Computed values

1. Cu(111) (clean) vs. a-HfO2 (6.7 OH nm⁻²), initial uptake of tetrakis(tert-butoxo)hafnium after the inhibitor acetylacetone (enol) (100 Pa; a layer with a one-molecule gap in each cell wherever it stays), precursor at 10 Pa: transition-state theory on rev-vdW-DF2//r2SCAN+rVV10 (no better than guessing on published processes) (remark: this method missed its lab check on sticking probabilities; first steps on ideal surfaces, not a film's selectivity; one patch of a glass that a learned potential made; this approach missed its lab check on selectivity; uptake on Cu(111) may be too high; uptake on HfO2 is rough) log10 of the uptake selectivity for Cu(111) over HfO2 (ratio of rates) at 150 °C 21.5